Simulation summary

r2SCAN ΔSCF on r2SCAN+rVV10 geometries run on α-cristobalite SiO₂(101) slab with single (Q3) silanols at a coverage of 4.9 nm⁻², C atom (in C3H8O3V; bonded to H, O and 2 C) of the adsorbed product of the step O-VO(OiPr)2* + H2O → O-VO(OH)(OiPr)* + iPrOH (earlier: VO(OiPr)3 binds at O-H and loses OiPr as iPrOH), coverage 0.61 per nm² (remark: not checked against measurements; the product may have lower forms) finished: core-level C 1s binding-energy shift (relative to C bonded to H, O and 2 C in gaseous VO(OiPr)3) = 0.23 eV, initial-state part of the C 1s shift (relative to C bonded to H, O and 2 C in gaseous VO(OiPr)3) = 0.71 eV, final-state (screening) part of the C 1s shift (relative to C bonded to H, O and 2 C in gaseous VO(OiPr)3) = -0.48 eV